Computed values

According to DFT (PBEsol), Co2GeSi (space group P21) (+2.4% uniaxial strain along [001], other dimensions held) has a min. optical phonon freq. at Γ (imag. as negative) of 112.5 1/cm. At the MACE-MPA-0 (machine-learned potential) level, the magnesium bismuth chloride Mg2BiCl (space group R3m) shows a min. optical phonon freq. at Γ (imag. as negative) of -49.41 1/cm. At the PET-OMAD-S (machine-learned potential) level, the gallium nitride GaN (-1.2% uniaxial deformation along [1-100]) shows a min. optical phonon freq. at Γ (imag. as negative) of 131.6 1/cm. According to DFT (PBE), CdI2-type RhTe2 has a min. optical phonon freq. at Γ (imag. as negative) of 105.8 1/cm. According to PET-OMAD-S+D3(BJ) (machine-learned potential), Ga4Te2SeS (space group P3m1) has a min. optical phonon freq. at Γ (imag. as negative) of 23.41 1/cm. At the DFT (r2SCAN) level, the potassium lutetium sulfide KLuS2 (space group R-3m) shows a min. optical phonon freq. at Γ (imag. as negative) of 106.8 1/cm. At the MACE-MPA-0 (machine-learned potential) level, TaW (space group Cmmm) shows a min. optical phonon freq. at Γ (imag. as negative) of 129.6 1/cm. At the DFT (PBE) level, CdS (space group P63mc) (on the lattice of CdSe) shows a min. optical phonon freq. at Γ (imag. as negative) of 49.33 1/cm. At the PET-OMAD-S (machine-learned potential) level, the tantalum scandium sulfide TaScS2 (space group P-6m2) shows a min. optical phonon freq. at Γ (imag. as negative) of -43.64 1/cm. At the DFT (PBEsol) level, tetragonal MoSi2 shows a min. optical phonon freq. at Γ (imag. as negative) of 278.0 1/cm. At the DFT (PBEsol) level, the barium titanium niobium oxide Ba2TiNbO6 (space group P4/mmm) shows a min. optical phonon freq. at Γ (imag. as negative) of 105.0 1/cm. According to MACE-MPA-0+D3(BJ) (machine-learned potential), K3Ca2SbO6 (space group Fddd) has a min. optical phonon freq. at Γ (imag. as negative) of 83.75 1/cm.